[r2SCAN+rVV10] 4H-SiC(000-1) with one H per top C atom, after an uptake of 4.1 HF nm⁻², surface unit cell of 0.98 nm² (remark: a rebuilt layer, which a real surface needn't reach; from a provisional projection; on the hexagonally stacked one of this polytype's two terraces): arithmetic mean of the F-Si ICOHP over added F atoms bonded to 1 Si = -8.82 eV, mean ICOBI per F–Si bond, added F with 1 Si neighbors = 0.67